Relaxed structures from a DFT study of these cases:
- an O vacancy with added H and F near the interface of amorphous Al2O3 on β-Ga2O3(-201)
- an O vacancy near the interface of amorphous Al2O3 on β-Ga2O3(-201)

They can include metastable forms and reference structures, such as a clean host or a free molecule. Learned potentials proposed many of the starting structures, and made any amorphous part.

A periodic cell (Al48FGa60HO161, charge +2), relaxed in HSE06:
271
Lattice="10.5862 0 0 0.3246 10.5813 0 0 0 25.3893" pbc="T T T"
Al 0.447 9.93 0.026
Ga 5.953 8.681 0.133
Ga 3.663 6.657 0.236
Ga 9.864 2.25 0.343
Ga 7.815 0.147 0.424
Ga 1.682 4.222 0.458
O 3.369 4.852 0.804
O 5.433 6.945 0.777
O 7.611 9.065 1.002
O 0.98 2.646 1.056
O 0.391 5.496 1.069
O 4.756 9.959 1.099
O 9.581 0.464 1.151
O 6.649 1.443 1.245
O 3.879 1.909 1.239
O 6.194 4.017 1.158
O 8.386 6.125 1.162
O 2.596 7.698 1.285
O 10.48 8.494 1.303
O 1.835 10.427 1.31
O 8.799 3.388 1.387
Ga 6.448 5.89 2.014
Ga 4.335 3.767 2.082
Ga 2.067 1.602 2.232
Ga 8.686 8.03 2.185
Ga 3.203 9.281 2.166
Ga 1.032 7.197 2.253
Ga 5.056 0.802 2.423
Ga 7.264 2.907 2.478
Ga 9.373 4.951 2.481
Ga 10.838 10.116 2.621
O 2.747 3.224 3.137
O 4.928 5.319 3.112
O 7.11 7.372 3.136
O 3.309 0.391 3.297
O 5.503 2.528 3.331
O 9.893 6.723 3.257
O 7.665 4.639 3.357
O 2.07 6.038 3.427
O 4.283 8.194 3.414
O 1.48 8.84 3.407
O 9.247 9.463 3.435
O 0.613 1.084 3.472
O 6.455 10.262 3.496
O 8.323 1.774 3.591
O 10.517 3.93 3.561
Ga 3.781 6.503 3.952
Ga 5.983 8.545 4.005
Ga 10.004 2.27 4.149
Ga 1.652 4.366 4.063
Ga 7.789 0.113 4.151
Ga 9.771 6.886 5.131
Ga 3.208 0.525 5.156
Ga 5.394 2.653 5.191
Ga 7.575 4.772 5.206
Ga 1.394 8.961 5.247
O 4.908 0.966 5.715
O 9.277 5.214 5.726
O 0.863 7.288 5.742
O 7.086 3.09 5.752
O 3.077 9.44 5.752
O 4.244 3.843 5.948
O 1.507 4.491 5.931
O 3.68 6.612 5.862
O 5.879 8.718 5.892
O 7.703 0.268 5.994
O 2.081 1.716 5.973
O 9.887 2.396 5.998
O 6.432 5.966 5.953
O 8.633 8.061 5.956
O 10.815 10.171 5.993
Ga 4.867 5.393 6.929
Ga 7.07 7.503 6.944
Ga 4.114 8.364 6.935
Ga 0.521 1.143 6.981
Ga 8.123 2.037 7.01
Ga 2.695 3.261 6.963
Ga 10.307 4.152 6.981
Ga 1.916 6.244 6.95
Ga 9.251 9.599 6.977
Ga 6.271 10.495 6.969
O 9.334 0.792 8.009
O 6.562 1.459 8.004
O 0.935 2.914 7.996
O 8.747 3.585 8.011
O 3.119 5.038 7.981
O 0.364 5.672 8.002
O 5.294 7.144 7.967
O 2.542 7.793 7.959
O 7.478 9.247 7.986
O 4.73 9.907 7.979
O 1.552 0.087 8.242
O 3.73 2.21 8.22
O 5.901 4.343 8.217
O 8.097 6.45 8.224
O 10.286 8.549 8.236
Ga 3.256 0.522 8.756
Ga 5.417 2.664 8.77
Ga 7.591 4.781 8.774
Ga 9.797 6.868 8.774
Ga 1.403 8.976 8.771
Ga 0.83 3.05 9.844
Ga 3.008 5.169 9.837
Ga 5.196 7.278 9.819
Ga 7.387 9.382 9.836
Ga 9.24 0.914 9.854
O 0.328 1.386 10.447
O 2.516 3.497 10.422
O 4.691 5.618 10.428
O 6.879 7.715 10.423
O 9.063 9.829 10.441
O 3.153 0.656 10.633
O 5.328 2.788 10.645
O 4.044 8.453 10.631
O 1.293 9.107 10.648
O 6.233 10.579 10.627
O 8.094 2.107 10.669
O 10.263 4.233 10.657
O 7.508 4.903 10.656
O 1.869 6.349 10.68
O 9.704 7.006 10.654
Ga 1.395 0.297 11.633
Ga 6.514 1.537 11.624
Ga 8.702 3.667 11.627
Ga 4.679 9.996 11.608
Ga 3.561 2.433 11.654
Ga 5.723 4.557 11.655
Ga 0.302 5.777 11.658
Ga 7.919 6.66 11.659
Ga 2.495 7.888 11.658
Ga 10.125 8.755 11.666
O 10.741 10.317 12.645
O 4.768 1.199 12.708
O 2.01 1.837 12.658
O 6.935 3.328 12.714
O 4.173 3.976 12.674
O 9.149 5.463 12.744
O 6.368 6.08 12.695
O 8.563 8.183 12.675
O 2.927 9.635 12.685
O 0.723 7.564 12.799
O 7.542 0.491 12.886
O 1.312 4.71 12.888
O 5.708 8.948 12.857
O 9.686 2.668 12.951
O 3.496 6.867 12.961
Ga 9.254 0.936 13.341
Ga 0.844 3.028 13.4
Ga 2.999 5.169 13.445
Ga 5.204 7.287 13.439
Ga 7.403 9.373 13.402
Al 6.721 3.451 14.45
Al 2.884 9.736 14.444
Al 4.716 1.24 14.488
Al 9.156 5.724 14.492
Al 0.644 7.67 14.599
F 8.37 4.126 14.927
O 6.326 1.814 15.01
O 4.522 10.208 14.995
O 0.189 6.013 15.124
O 1.391 0.25 15.177
O 9.194 0.983 15.212
O 5.649 4.621 15.225
O 2.24 8.248 15.171
O 3.599 2.356 15.338
O 0.776 2.883 15.257
O 2.877 5.065 15.262
O 8.033 6.779 15.316
O 5.368 7.432 15.294
O 7.321 9.546 15.26
O 10.066 8.774 15.424
Al 7.435 0.722 16.05
Al 1.995 1.732 15.98
Al 6.461 6.173 15.957
Al 4.079 3.954 16.113
Al 10.661 10.342 16.139
Al 5.638 9.081 16.158
Al 9.839 2.603 16.38
Al 1.394 5.168 16.449
Al 8.514 8.345 16.446
O 8.063 2.396 16.934
Al 2.424 8.289 16.968
O 5.794 0.128 17.177
O 0.196 1.312 17.198
O 10.51 4.15 17.204
O 7.018 5.264 17.349
O 6.768 8.052 17.338
O 4.024 9.064 17.264
O 8.728 10.223 17.258
O 2.679 4.172 17.425
O 1.547 6.784 17.351
O 2.731 1.059 17.529
O 1.146 9.453 17.46
O 5.134 3.574 17.665
O 9.346 7.219 17.712
Al 4.19 0.135 17.93
Al 7.024 3.44 18.05
Al 1.264 0.404 18.273
Al 8.258 5.959 18.369
Al 7.541 0.409 18.744
Al 3.831 4.118 18.733
Al 0.36 7.433 18.703
Al 10.229 4.123 18.951
O 8.482 4.261 18.983
O 6.638 1.926 19.124
Al 6.582 8.196 19.124
H 9.668 0.021 19.26
O 10.693 5.767 19.569
O 2.065 7.904 19.641
O 4.393 0.431 19.677
O 9.103 0.657 19.728
O 4.145 5.565 19.676
O 7.483 6.773 19.729
O 4.888 8.318 19.718
O 7.503 9.559 19.741
O 1.09 0.185 19.937
O 0.459 2.884 19.889
O 10.263 8.634 19.904
O 3.48 2.928 19.991
Al 3.567 7.167 20.153
Al 5.226 2.085 20.283
Al 1.949 3.091 20.842
Al 4.409 9.701 20.809
Al 1.199 9.088 20.882
Al 10.57 1.312 20.971
O 5.804 3.718 20.96
Al 8.975 9.483 20.972
Al 0.305 5.82 21.329
Al 5.001 5.287 21.351
Al 7.956 6.443 21.416
O 1.657 4.675 21.677
O 9.226 5.209 21.834
O 4.059 6.849 21.821
O 2.89 9.433 21.756
O 10.543 10.252 21.872
O 5.408 1.47 21.963
O 1.556 1.829 21.962
O 0.861 7.347 22
O 8.623 7.974 21.969
O 6.372 6.23 22.076
O 5.53 9.305 22.088
O 9.448 2.183 22.192
O 8.116 10.538 22.278
Al 6.137 0.061 22.759
Al 5.594 3.123 22.773
O 4.263 4.378 22.75
Al 5.457 7.634 22.847
Al 8.868 3.709 22.905
Al 9.221 0.635 23.227
Al 2.638 4.762 23.189
O 7.176 3.688 23.49
Al 3.09 9.408 23.564
Al 1.727 1.718 23.702
Al 0.962 7.366 23.747
Al 8.604 8.235 23.739
O 6.889 7.943 23.997
O 3.044 0.529 24.097
O 2.041 3.408 24.148
O 2.183 6.141 24.205
O 9.856 7 24.248
O 4.247 8.16 24.186
O 1.505 8.955 24.245
O 0.213 1.016 24.329
O 5.261 2.4 24.404
O 9.742 4.115 24.396
O 9.4 9.703 24.372
O 6.186 10.486 24.5
O 8.246 1.647 24.648
Al 4.48 0.958 25.158
Al 6.802 2.864 25.16
Al 9.575 5.613 25.309

A periodic cell (Al48FGa60HO161, charge +2), relaxed in HSE06:
271
Lattice="10.5862 0 0 0.3246 10.5813 0 0 0 25.3893" pbc="T T T"
Al 0.452 9.927 0.023
Ga 5.952 8.672 0.133
Ga 3.665 6.644 0.24
Ga 9.866 2.244 0.341
Ga 7.815 0.141 0.42
Ga 1.689 4.209 0.465
O 3.373 4.841 0.813
O 5.434 6.935 0.78
O 7.62 9.053 0.992
O 9.583 0.455 1.148
O 0.982 2.634 1.059
O 0.401 5.484 1.079
O 4.762 9.95 1.099
O 6.652 1.435 1.247
O 3.884 1.9 1.24
O 6.198 4.01 1.162
O 8.392 6.115 1.167
O 2.599 7.689 1.288
O 10.483 8.486 1.306
O 1.839 10.418 1.312
O 8.801 3.379 1.391
Ga 6.448 5.88 2.018
Ga 4.338 3.756 2.088
Ga 2.069 1.59 2.234
Ga 8.688 8.021 2.187
Ga 3.206 9.271 2.167
Ga 1.034 7.187 2.257
Ga 5.058 0.793 2.423
Ga 7.267 2.897 2.481
Ga 9.373 4.941 2.489
Ga 10.838 10.105 2.62
O 2.747 3.212 3.142
O 4.931 5.309 3.118
O 7.111 7.364 3.136
O 3.311 0.381 3.299
O 5.504 2.519 3.335
O 9.893 6.713 3.262
O 7.666 4.63 3.362
O 2.071 6.028 3.433
O 4.284 8.184 3.417
O 1.48 8.83 3.409
O 9.248 9.455 3.436
O 0.613 1.072 3.474
O 6.457 10.252 3.497
O 8.324 1.764 3.596
O 10.518 3.919 3.567
Ga 3.782 6.494 3.957
Ga 5.983 8.536 4.008
Ga 1.654 4.356 4.067
Ga 7.79 0.103 4.155
Ga 10.005 2.258 4.153
Ga 9.77 6.876 5.136
Ga 3.206 0.514 5.158
Ga 5.392 2.643 5.194
Ga 7.573 4.762 5.211
Ga 1.392 8.951 5.249
O 4.905 0.956 5.717
O 9.276 5.204 5.73
O 0.861 7.278 5.748
O 7.084 3.08 5.756
O 3.075 9.43 5.756
O 1.505 4.481 5.936
O 3.678 6.602 5.867
O 5.876 8.708 5.895
O 7.701 0.257 5.998
O 2.079 1.705 5.978
O 9.885 2.384 6.003
O 4.242 3.832 5.953
O 6.429 5.955 5.958
O 8.63 8.051 5.959
O 10.812 10.161 5.998
Ga 4.864 5.383 6.934
Ga 7.067 7.492 6.948
Ga 4.11 8.353 6.939
Ga 0.519 1.131 6.986
Ga 8.12 2.026 7.014
Ga 2.692 3.25 6.968
Ga 10.304 4.142 6.986
Ga 1.913 6.234 6.956
Ga 9.248 9.588 6.982
Ga 6.267 10.485 6.972
O 9.331 0.781 8.014
O 6.558 1.448 8.008
O 0.931 2.902 8.002
O 8.743 3.575 8.015
O 3.115 5.027 7.987
O 0.361 5.661 8.008
O 5.29 7.134 7.972
O 2.539 7.782 7.965
O 7.475 9.236 7.99
O 4.726 9.897 7.983
O 1.548 0.075 8.248
O 3.726 2.199 8.226
O 5.897 4.332 8.222
O 8.094 6.439 8.228
O 10.281 8.538 8.241
Ga 3.252 0.511 8.762
Ga 5.413 2.653 8.774
Ga 7.588 4.77 8.78
Ga 9.793 6.857 8.78
Ga 1.397 8.964 8.777
Ga 0.823 3.038 9.85
Ga 3.001 5.156 9.844
Ga 5.188 7.269 9.825
Ga 7.381 9.369 9.84
Ga 9.235 0.901 9.86
O 2.509 3.485 10.43
O 4.684 5.608 10.432
O 6.872 7.704 10.427
O 9.057 9.816 10.445
O 0.323 1.375 10.455
O 3.146 0.645 10.64
O 5.322 2.776 10.648
O 4.036 8.442 10.639
O 6.226 10.567 10.629
O 8.09 2.097 10.672
O 10.257 4.221 10.665
O 7.502 4.893 10.661
O 1.863 6.334 10.692
O 9.697 6.993 10.66
O 1.283 9.094 10.653
Ga 1.386 0.284 11.64
Ga 6.511 1.523 11.625
Ga 8.696 3.655 11.635
Ga 4.673 9.985 11.615
Ga 3.555 2.419 11.66
Ga 5.717 4.546 11.658
Ga 0.293 5.764 11.668
Ga 7.91 6.648 11.663
Ga 2.487 7.878 11.666
Ga 10.117 8.743 11.672
O 4.765 1.184 12.708
O 2.006 1.821 12.675
O 6.931 3.318 12.713
O 4.167 3.964 12.676
O 9.14 5.45 12.749
O 6.358 6.07 12.701
O 8.556 8.17 12.68
O 2.909 9.622 12.69
O 10.732 10.306 12.654
O 0.71 7.551 12.806
O 7.539 0.478 12.887
O 1.301 4.693 12.9
O 5.703 8.937 12.861
O 9.68 2.655 12.964
O 3.489 6.856 12.968
Ga 9.246 0.922 13.36
Ga 0.837 3.01 13.415
Ga 2.991 5.157 13.445
Ga 5.195 7.279 13.448
Ga 7.399 9.362 13.407
Al 6.717 3.436 14.447
Al 2.85 9.725 14.45
Al 4.717 1.214 14.488
Al 9.145 5.711 14.497
Al 0.622 7.661 14.608
F 8.362 4.113 14.931
O 6.322 1.803 15.002
O 4.492 10.19 14.98
O 10.762 6 15.129
O 1.364 0.234 15.213
O 9.182 0.984 15.229
O 5.645 4.606 15.222
O 2.22 8.233 15.174
O 3.609 2.344 15.334
O 0.776 2.843 15.28
O 2.869 5.047 15.262
O 8.018 6.763 15.321
O 5.36 7.421 15.309
O 7.313 9.532 15.263
O 10.038 8.764 15.429
Al 6.447 6.147 15.948
Al 2.026 1.713 15.962
Al 7.389 0.714 16.077
Al 4.075 3.945 16.114
Al 5.62 9.079 16.163
Al 10.605 10.324 16.178
Al 9.828 2.583 16.384
Al 8.489 8.334 16.448
Al 1.389 5.153 16.455
O 8.048 2.399 16.943
Al 2.416 8.267 16.97
O 5.737 0.137 17.112
O 10.504 4.135 17.203
O 0.104 1.272 17.286
O 4.005 9.055 17.267
O 8.711 10.242 17.27
O 2.677 4.162 17.426
O 6.996 5.275 17.364
O 1.542 6.763 17.353
O 6.777 8.086 17.359
O 2.699 1.043 17.524
O 1.119 9.41 17.467
O 5.129 3.575 17.659
O 9.34 7.219 17.711
Al 4.174 0.132 17.926
Al 7.014 3.445 18.056
Al 1.252 0.346 18.278
Al 8.245 5.97 18.373
Al 3.832 4.121 18.732
Al 0.359 7.435 18.696
Al 7.638 0.462 18.8
H 9.697 1.125 18.801
Al 10.231 4.137 18.953
O 8.48 4.276 18.983
O 6.612 1.921 19.107
Al 6.63 8.243 19.142
O 9.17 1.005 19.61
O 10.705 5.772 19.569
O 2.1 7.918 19.625
O 4.393 0.43 19.672
O 4.161 5.568 19.669
O 7.505 6.802 19.744
O 4.929 8.337 19.721
O 7.6 9.597 19.763
O 1.132 0.188 19.948
O 0.489 2.914 19.886
O 10.284 8.598 19.928
O 3.495 2.932 19.993
Al 3.602 7.178 20.137
Al 5.224 2.083 20.281
Al 1.965 3.095 20.846
Al 4.417 9.709 20.815
Al 10.569 1.327 20.945
Al 1.226 9.104 20.854
O 5.815 3.716 20.961
Al 9.022 9.402 21.003
Al 5.009 5.285 21.349
Al 0.323 5.82 21.328
Al 7.966 6.42 21.425
O 1.674 4.676 21.684
O 9.243 5.198 21.837
O 4.078 6.856 21.81
O 2.902 9.434 21.762
O 10.523 10.265 21.823
O 5.418 1.467 21.961
O 1.561 1.832 21.96
O 0.88 7.339 22.008
O 8.636 7.941 22.003
O 6.382 6.218 22.081
O 5.548 9.303 22.085
O 9.464 2.185 22.204
O 8.132 10.529 22.261
Al 6.156 0.058 22.754
Al 5.606 3.122 22.771
O 4.273 4.378 22.751
Al 5.467 7.632 22.844
Al 8.882 3.705 22.911
Al 9.225 0.635 23.217
Al 2.649 4.755 23.197
O 7.187 3.686 23.494
Al 3.097 9.405 23.568
Al 1.732 1.714 23.698
Al 0.975 7.358 23.751
Al 8.61 8.215 23.771
O 6.892 7.932 24.004
O 3.051 0.527 24.098
O 2.049 3.402 24.154
O 2.202 6.138 24.214
O 4.258 8.161 24.185
O 1.512 8.951 24.246
O 0.22 1.005 24.324
O 9.872 6.989 24.265
O 5.269 2.399 24.403
O 9.752 4.103 24.408
O 9.41 9.696 24.363
O 6.199 10.484 24.498
O 8.249 1.64 24.647
Al 4.489 0.956 25.155
Al 6.809 2.862 25.162
Al 9.586 5.6 25.321
